Computed values

copper cadmium indium oxide (CuCd6InO8) (space group P-42m), gallium on the cadmium site (site 3 of 3), 1 in 12 by r2SCAN+D4 (remark: doubtful) -> spin polarisation near the Fermi level -18.44 %